Simulation summary

1. B-Ta2O5 (C2/c), Pd on Ta's site: r2SCAN with HSE06 band edges (remark: not converged with the cell's size; less sure for a partly filled d or f shell; the carriers may be the host's own; a charge may not be stable; the host's gap is unsure) (2+/+) double donor level above the valence band 0.59 eV, (2+/+) double donor level below the conduction band 4.15 eV
2. N(CH3)4⁺-assisted Si–Ge cleavage by aqueous OH⁻ in the SiH(OH)2-GeH3 model of SiGe, 3 further explicit waters, etchant at 1 mol/L, its parts already together, associative path: ωB97M-V/C-PCM//B3LYP-D4 (remark: this method missed its lab check; in ωB97M-V/SMD it lies below a neighboring minimum, so is no barrier from that side) relative free energy of TS2 at 25 °C (Si-Ge cleavage, separated reactants taken as zero) -21.2 kJ mol⁻¹
3. amorphous oxide with a metal composition of In:Ga:Zn = 1:3:6, Ga atom (neighbours O at 1.85, 1.85 and 1.88 Å; nearest metal Zn at 2.69 Å; 1.83 Å from the defect) with the most spin in its sphere at an O vacancy holding one H (charge 0; as H on metal; the missing O was bonded to 1 Ga and 3 Zn; nearest metals Zn at 1.6 Å, Ga at 1.8 Å, Zn at 2.2 Å, Zn at 2.7 Å and Zn at 3.5 Å): LAK on r2SCAN geometries (remark: not checked against measurements; a learned potential made the glass; the isotropic part lacks core polarization; this form is never the stable one in HSE06) Fermi contact term of the ⁶⁹Ga nucleus 1511 MHz, principal hyperfine parameter Aii(⁶⁹Ga), smallest by absolute value 1440 MHz, intermediate-magnitude principal value of the ⁶⁹Ga hyperfine tensor 1443 MHz, ⁶⁹Ga HFC tensor principal value of greatest magnitude 1649 MHz
4. rutile SnO2 (P42/mnm), Sc on Sn's site, in its lowest form at each charge: HSEsol (remark: not checked against measurements) relaxation volume in charge state -1 with the Fermi level at the valence band maximum 2.3 Å3, trace of the relaxation volume tensor for q = -1, EF at the CBM -6.3 Å3, strain derivative of the defect formation energy, dE_f/dε, for biaxial tension in the (001) plane, q = -1, EF at the VBM -46 meV/%, rate of change of formation energy with axial tensile strain, stress applied along [100] only, charge -1, electron chemical potential at the valence band maximum -9 meV/%
5. α-Al2O3 (R-3c), Ge on Al's site next to Zr on Al's site, charge -2, atom: Zr with 6 O at 2.00 to 2.24 Å, part of the defect: r2SCAN ΔSCF (remark: such values missed their lab check, which had only other elements; less sure, as charge may have moved towards the hole) Zr 3d XPS chemical shift vs. Zr on the Al site (q = +1) -3.24 eV, final-state relaxation contribution to the Zr 3d BE shift (reference: Zr on the Al sublattice at charge +1) -0.55 eV
6. amorphous In-Ga-Zn oxide (In:Ga:Zn = 2:1:3), O atom (bonded to 2 In and 1 Ga; 2.96 Å from the defect) at an O vacancy (charge 0; the missing O was bonded to 3 In and 1 Zn; nearest metals In at 1.9 Å, Zn at 2.3 Å, In at 2.4 Å, In at 2.5 Å and Zn at 2.8 Å): HSE06 on r2SCAN geometries (remark: such values missed their lab check; a learned potential made the glass; it may ionize in a larger cell) ¹⁷O quadrupolar coupling constant C_Q 4.75 MHz
7. inward diffusion of H at the Ru(10-11) surface, the most weakly bound atom of an adsorbed layer of 15.1 H atoms/nm² (10 per cell), with the others left on the surface, from its most stable site on the surface to that up to 2.15 Å deep: rev-vdW-DF2 (remark: not checked against measurements; the saddle leads to a state with another adatom moved) overall energy barrier without zero-point correction 1.31 eV, ZPE-corrected barrier minus uncorrected barrier 0.06 eV, pre-exponential factor k0 of the rate coefficient at 300 °C 8.4e+12 s⁻¹
8. cubic boron arsenide (F-43m, #216), Mo_i center, neutral, 1e20 defects/cm³: r2SCAN + T-matrix and Boltzmann transport (remark: this method missed its lab check) drop in κ_lat at room temperature 94 %, additional thermal resistivity at room temperature 11 m K/kW
9. CH3CN adsorbed on silicon-terminated CoSi2(111) after deposition of 16.1 at./nm² of silicon, 1.12 nm² cell: optB88-vdW//rev-vdW-DF2 (remark: the same calculation in rev-vdW-DF2 missed its lab check on clean surfaces) adsorbate binding energy (negative = attractive) -0.92 eV, adsorption energy penalty vs. the clean surface (positive = weaker binding) 0.26 eV
10. hydroxylated monoclinic HfO2(-111), with 2.3 terminal OH and 2.3 bridging OH per nm², band of the rock of CH2 bonded to C and Si (mixed with the rock of CH3 bonded to C; rock of CH2 bonded to two C; the higher in wavenumber of 2 such; one mode per cell) at the reacting site after the step O-H* + Si(nPr)Cl3 → O-Si(nPr)Cl2* + HCl, 1.3 nm² cell: r2SCAN+rVV10 (remark: the product may have lower forms) relative contribution of the named vibration to the band 34 %
11. bare r-TiO2(110) (rutile phase), C atom (in C5H7O2; bonded to O and 2 C; one of 2 alike) of reacted acetylacetone (enol) (split into C5H7O2 (on Ti) and H (on O)), coverage 0.87 per nm²: PBEsol ΔSCF on r2SCAN+rVV10 geometries (remark: not checked against measurements; other products may be lower) C 1s BE shift vs. C bound to O and 2 C in Hacac vapor, r(C–O) 1.25 Å, r(C–C) 1.43–1.50 Å -0.06 eV
12. InAs (space group F-43m) doped with 5.6×10²⁰ cm⁻³ Ca occupying 3.12% of the In sublattice, periodic array of neutral dopants, at the undoped r2SCAN+rVV10 lattice, no spin-orbit coupling: LAK on r2SCAN geometries (remark: the same calculation in HSE06 missed its lab check) rigid-band blue shift of the absorption edge of the undoped host at the same hole density 0.353 eV, optical effective mass m*_opt (undoped host, rigid bands, same hole concentration) 0.490 m_e, ħω_p (unscreened, undoped host in the RBA, equal hole density) 1.25 eV
13. dimerized Si(100) (2×1) with a monolayer of F, one on each dimer atom, F atom (in C5H2F6O2; bonded to C; F-C 1.34 Å; one of 3 alike) of reacted hexafluoroacetylacetone (enol) (inserted into a surface Si-Si bond), coverage 0.85 per nm²: PBEsol ΔSCF on r2SCAN+rVV10 geometries (remark: not checked against measurements; other products may be lower) core-level F 1s binding-energy shift (relative to F bonded to C in gaseous Hhfac, F-C 1.35 Å) -1.31 eV
14. wurtzite GaN (P63mc), Si on Ga's site next to a vacancy of Ga, charge -2, C1 symmetry, local vibrational mode: the 3rd highest of 6 found about its light atoms, mainly a stretch of N-Si: r2SCAN (remark: the defect has a further local mode, which wasn't calculated; may lie within the host's longitudinal optical band) harm. freq. 752 cm-1
15. TiN (titanium nitride) (Fm-3m, #225), ordered alloy with B on 1 of 8 N sites, neutral Ti8N7B cell of symmetry Fm-3m, in tension along [100], other stresses relaxed: r2SCAN dilatation at 1% applied strain in tension 0.6 %, dilatation at 2.5% applied strain in tension 1.6 %, dilatation at 5% applied strain in tension 3.3 %, dilatation at 7.5% applied strain in tension 5.0 %, dilatation at 10% applied strain in tension 6.7 %, dilatation at 12.5% applied strain in tension 8.4 %
16. oxygen adatom on magnesium (0001): r2SCAN+rVV10 closest Mg separation at the energetically most favourable adsorption site 1.94 Å, had at the global-minimum site (zero at the clean surface's outermost atom) -0.34 Å, abs(ms) of the adatom from Hirshfeld partitioning, lowest-energy adsorption site 0.00 Bohr magnetons, hcp−fcc hollow-site energy difference -0.475 eV